First-principles data

Crystal	Symmetry	System	Theory	Remark	Result
ordered Hf$_{0.5}$Zr$_{0.5}$O$_2$	Pc	substitutional Pt impurity at the Hf site (Pt$_{Hf}$), ordered alloy, lowest-energy configuration for each charge state	r2SCAN	the supercell may bias an open shell's anisotropy; not checked against measurements	lowest principal value of the elastic dipole (positive if it expands the crystal) (charge +1, Fermi level at the valence band top) -3.7 eV; middle principal value of the elastic dipole (positive if it expands the crystal) (charge +1, Fermi level at the valence band top) 2.6 eV; highest principal value of the elastic dipole (positive if it expands the crystal) (charge +1, Fermi level at the valence band top) 10.0 eV
alpha-quartz SiO$_2$	P3$_2$21	Al–vacancy complex (Al$_{Si}$–V$_{O}$), lowest formation energy configuration for each q	HSE06	not checked against measurements	lowest principal value of the elastic dipole (positive if it expands the crystal) (charge -1, Fermi level at the valence band top) -3.0 eV; middle principal value of the elastic dipole (positive if it expands the crystal) (charge -1, Fermi level at the valence band top) 1.6 eV; highest principal value of the elastic dipole (positive if it expands the crystal) (charge -1, Fermi level at the valence band top) 4.2 eV
wurtzite ZnO	P6$_3$mc	Cu–Li complex (Cu$_{Zn}$–Li$_{Zn}$), lowest formation energy configuration for each q	r2SCAN	not checked against measurements	lowest principal value of the elastic dipole (positive if it expands the crystal) (charge -1, Fermi level at the valence band top) -6.1 eV; middle principal value of the elastic dipole (positive if it expands the crystal) (charge -1, Fermi level at the valence band top) -4.0 eV; highest principal value of the elastic dipole (positive if it expands the crystal) (charge -1, Fermi level at the valence band top) -2.7 eV
2H-AlN	-	substitutional Ta impurity at the Al site (Ta$_{Al}$), lowest formation energy configuration for each q	DD-r²SCAN	not checked against measurements	lowest principal value of the elastic dipole (positive if it expands the crystal) (charge +1, Fermi level at the valence band top) 6.6 eV; middle principal value of the elastic dipole (positive if it expands the crystal) (charge +1, Fermi level at the valence band top) 9.6 eV; highest principal value of the elastic dipole (positive if it expands the crystal) (charge +1, Fermi level at the valence band top) 9.9 eV
Si$_2$N$_2$O	Cmc2$_1$	Cl at an interstitial site (Cl$_{i}$), most stable configuration on the diffusion path	HSE06	not checked against measurements	lowest principal value of the elastic dipole (positive if it expands the crystal) (charge -1, Fermi level at the valence band top) 10.8 eV; middle principal value of the elastic dipole (positive if it expands the crystal) (charge -1, Fermi level at the valence band top) 14.1 eV; highest principal value of the elastic dipole (positive if it expands the crystal) (charge -1, Fermi level at the valence band top) 14.7 eV
corundum (Al$_2$O$_3$)	-	Ge–vacancy complex (Ge$_{Al}$–V$_{O}$), lowest formation energy configuration for each q	DD-r²SCAN	not checked against measurements	lowest principal value of the elastic dipole (positive if it expands the crystal) (charge -1, Fermi level at the valence band top) 6.3 eV; middle principal value of the elastic dipole (positive if it expands the crystal) (charge -1, Fermi level at the valence band top) 20.0 eV; highest principal value of the elastic dipole (positive if it expands the crystal) (charge -1, Fermi level at the valence band top) 22.5 eV
C-type Sc$_2$O$_3$	-	H at an interstitial site (H$_{i}$), most stable configuration on the diffusion path	HSE06	not checked against measurements	lowest principal value of the elastic dipole (positive if it expands the crystal) (charge +1, Fermi level at the valence band top) 0.9 eV; middle principal value of the elastic dipole (positive if it expands the crystal) (charge +1, Fermi level at the valence band top) 2.7 eV; highest principal value of the elastic dipole (positive if it expands the crystal) (charge +1, Fermi level at the valence band top) 5.0 eV
cubic In$_2$O$_3$	-	oxygen divacancy (V$_{O}$–V$_{O}$), lowest formation energy configuration for each q	DD-r²SCAN	not checked against measurements	lowest principal value of the elastic dipole (positive if it expands the crystal) (charge +2, Fermi level at the valence band top) -0.2 eV; middle principal value of the elastic dipole (positive if it expands the crystal) (charge +2, Fermi level at the valence band top) 1.9 eV; highest principal value of the elastic dipole (positive if it expands the crystal) (charge +2, Fermi level at the valence band top) 5.8 eV
monoclinic HfO2	P21/c	Si on Hf's site, in its lowest form at each charge	HSE06	the supercell may bias an open shell's anisotropy; not checked against measurements	lowest principal value of the elastic dipole (positive if it expands the crystal) (charge -1, Fermi level at the valence band top) -0.4 eV; middle principal value of the elastic dipole (positive if it expands the crystal) (charge -1, Fermi level at the valence band top) 4.1 eV; highest principal value of the elastic dipole (positive if it expands the crystal) (charge -1, Fermi level at the valence band top) 8.3 eV
wurtzite GaN	P63mc	As on N's site next to As on N's site, in its lowest form at each charge	r2SCAN	not checked against measurements	lowest principal value of the elastic dipole (positive if it expands the crystal) (charge 0) 41.0 eV; middle principal value of the elastic dipole (positive if it expands the crystal) (charge 0) 41.9 eV; highest principal value of the elastic dipole (positive if it expands the crystal) (charge 0) 44.2 eV
rock-salt MgO	-	substitutional Na impurity at the Mg site (Na$_{Mg}$), lowest formation energy configuration for each q	HSEsol	the supercell may bias an open shell's anisotropy; not checked against measurements	lowest principal value of the elastic dipole (positive if it expands the crystal) (charge 0) 3.1 eV; middle principal value of the elastic dipole (positive if it expands the crystal) (charge 0) 5.6 eV; highest principal value of the elastic dipole (positive if it expands the crystal) (charge 0) 7.8 eV
monoclinic ZrO$_2$	-	Sn at an interstitial site (Sn$_{i}$), most stable configuration on the diffusion path	HSE06	a rival form or path lies close; not checked against measurements	lowest principal value of the elastic dipole (positive if it expands the crystal) (charge 0) 11.8 eV; middle principal value of the elastic dipole (positive if it expands the crystal) (charge 0) 28.0 eV; highest principal value of the elastic dipole (positive if it expands the crystal) (charge 0) 31.4 eV
4H-SiC	P63mc	B on C's site next to interstitial C, in its lowest form at each charge	r2SCAN	not checked against measurements	lowest principal value of the elastic dipole (positive if it expands the crystal) (charge -1, Fermi level at the valence band top) 15.6 eV; middle principal value of the elastic dipole (positive if it expands the crystal) (charge -1, Fermi level at the valence band top) 21.9 eV; highest principal value of the elastic dipole (positive if it expands the crystal) (charge -1, Fermi level at the valence band top) 28.1 eV
InGaZnO$_4$	P2/m	zinc divacancy (V$_{Zn}$–V$_{Zn}$), cation-ordered structure, lowest-energy configuration for each charge state	HSE06	the supercell may bias an open shell's anisotropy; not checked against measurements	lowest principal value of the elastic dipole (positive if it expands the crystal) (charge -1, Fermi level at the valence band top) -5.8 eV; middle principal value of the elastic dipole (positive if it expands the crystal) (charge -1, Fermi level at the valence band top) 6.6 eV; highest principal value of the elastic dipole (positive if it expands the crystal) (charge -1, Fermi level at the valence band top) 6.8 eV
Si-I	-	substitutional Sc dopant (Sc$_{Si}$), lowest formation energy configuration for each q	HSE06	-	lowest principal value of the elastic dipole (positive if it expands the crystal) (charge 0) 6.8 eV; middle principal value of the elastic dipole (positive if it expands the crystal) (charge 0) 8.3 eV; highest principal value of the elastic dipole (positive if it expands the crystal) (charge 0) 8.3 eV
rutile SnO2	P42/mnm	vacancy of O, in its lowest form at each charge	r2SCAN	the supercell may bias an open shell's anisotropy; not checked against measurements	lowest principal value of the elastic dipole (positive if it expands the crystal) (charge +1, Fermi level at the valence band top) -0.7 eV; middle principal value of the elastic dipole (positive if it expands the crystal) (charge +1, Fermi level at the valence band top) 4.3 eV; highest principal value of the elastic dipole (positive if it expands the crystal) (charge +1, Fermi level at the valence band top) 4.4 eV
C-type Y$_2$O$_3$	-	native O interstitial (O$_{i}$), lowest formation energy configuration for each q	r2SCAN	not checked against measurements	lowest principal value of the elastic dipole (positive if it expands the crystal) (charge 0) 2.0 eV; middle principal value of the elastic dipole (positive if it expands the crystal) (charge 0) 7.5 eV; highest principal value of the elastic dipole (positive if it expands the crystal) (charge 0) 11.2 eV
HfSiO4	I41/amd	vacancy of Si next to interstitial H, in its lowest form at each charge	DD-r²SCAN	not checked against measurements	lowest principal value of the elastic dipole (positive if it expands the crystal) (charge -3, Fermi level at the valence band top) 11.1 eV; middle principal value of the elastic dipole (positive if it expands the crystal) (charge -3, Fermi level at the valence band top) 12.3 eV; highest principal value of the elastic dipole (positive if it expands the crystal) (charge -3, Fermi level at the valence band top) 20.7 eV
beta-Si$_3$N$_4$	-	Rh at an interstitial site (Rh$_{i}$), lowest formation energy configuration for each q	HSE06	the supercell may bias an open shell's anisotropy; not checked against measurements	lowest principal value of the elastic dipole (positive if it expands the crystal) (charge 0) 0.9 eV; middle principal value of the elastic dipole (positive if it expands the crystal) (charge 0) 6.4 eV; highest principal value of the elastic dipole (positive if it expands the crystal) (charge 0) 7.3 eV
zinc-blende GaAs	-	C–vacancy complex (C$_{As}$–V$_{As}$), lowest formation energy configuration for each q	r2SCAN	the pair may not be bound	lowest principal value of the elastic dipole (positive if it expands the crystal) (charge -2, Fermi level at the valence band top) -27.7 eV; middle principal value of the elastic dipole (positive if it expands the crystal) (charge -2, Fermi level at the valence band top) -25.9 eV; highest principal value of the elastic dipole (positive if it expands the crystal) (charge -2, Fermi level at the valence band top) -12.4 eV
monoclinic Ga$_2$O$_3$	-	substitutional Rh impurity at the Ga site (Rh$_{Ga}$), lowest formation energy configuration for each q	HSE06	the supercell may bias an open shell's anisotropy; not checked against measurements	lowest principal value of the elastic dipole (positive if it expands the crystal) (charge +1, Fermi level at the valence band top) 0.0 eV; middle principal value of the elastic dipole (positive if it expands the crystal) (charge +1, Fermi level at the valence band top) 1.6 eV; highest principal value of the elastic dipole (positive if it expands the crystal) (charge +1, Fermi level at the valence band top) 2.5 eV
C54 TiSi$_2$	-	H at an interstitial site (H$_{i}$), most stable configuration on the diffusion path	PBEsol	a rival form or path lies close; not checked against measurements	lowest principal value of the elastic dipole (positive if it expands the crystal) 1.0 eV; middle principal value of the elastic dipole (positive if it expands the crystal) 2.0 eV; highest principal value of the elastic dipole (positive if it expands the crystal) 3.2 eV
B20 CoSi	-	substitutional Y impurity at the Co site (Y$_{Co}$)	r2SCAN	not checked against measurements	lowest principal value of the elastic dipole (positive if it expands the crystal) 30.6 eV; middle principal value of the elastic dipole (positive if it expands the crystal) 30.6 eV; highest principal value of the elastic dipole (positive if it expands the crystal) 34.5 eV
diamond-cubic Ge	Fd-3m	Mn on Ge's site, in its lowest form at each charge	r2SCAN	-	lowest principal value of the elastic dipole (positive if it expands the crystal) (charge 0) -0.9 eV; middle principal value of the elastic dipole (positive if it expands the crystal) (charge 0) -0.9 eV; highest principal value of the elastic dipole (positive if it expands the crystal) (charge 0) 5.3 eV
rutile GeO$_2$	-	As at an interstitial site (As$_{i}$), most stable configuration on the diffusion path	r2SCAN	a rival form or path lies close; not checked against measurements	lowest principal value of the elastic dipole (positive if it expands the crystal) (charge +3, Fermi level at the valence band top) 29.5 eV; middle principal value of the elastic dipole (positive if it expands the crystal) (charge +3, Fermi level at the valence band top) 40.3 eV; highest principal value of the elastic dipole (positive if it expands the crystal) (charge +3, Fermi level at the valence band top) 42.0 eV
bcc Ta	-	F at an interstitial site (F$_{i}$), most stable configuration on the diffusion path	RPBE	the same calculation in PBEsol missed its lab check	lowest principal value of the elastic dipole (positive if it expands the crystal) 11.0 eV; middle principal value of the elastic dipole (positive if it expands the crystal) 11.0 eV; highest principal value of the elastic dipole (positive if it expands the crystal) 16.3 eV
ZrSiO$_4$	I4$_1$/amd	C at an interstitial site (C$_{i}$), most stable configuration on the diffusion path	HSE06	a rival form or path lies close; not checked against measurements	lowest principal value of the elastic dipole (positive if it expands the crystal) (charge +4, Fermi level at the valence band top) 8.8 eV; middle principal value of the elastic dipole (positive if it expands the crystal) (charge +4, Fermi level at the valence band top) 13.0 eV; highest principal value of the elastic dipole (positive if it expands the crystal) (charge +4, Fermi level at the valence band top) 22.3 eV
fluorite-type CoSi$_2$	Fm-3m	substitutional W impurity at the Co site (W$_{Co}$)	RPBE	not checked against measurements	lowest principal value of the elastic dipole (positive if it expands the crystal) 3.9 eV; middle principal value of the elastic dipole (positive if it expands the crystal) 15.5 eV; highest principal value of the elastic dipole (positive if it expands the crystal) 15.5 eV
hexagonal La$_2$O$_3$	P-3m1	substitutional Ge impurity at the La site (Ge$_{La}$), lowest formation energy configuration for each q	HSE06	not checked against measurements	lowest principal value of the elastic dipole (positive if it expands the crystal) (charge -3, Fermi level at the valence band top) 6.3 eV; middle principal value of the elastic dipole (positive if it expands the crystal) (charge -3, Fermi level at the valence band top) 20.3 eV; highest principal value of the elastic dipole (positive if it expands the crystal) (charge -3, Fermi level at the valence band top) 23.7 eV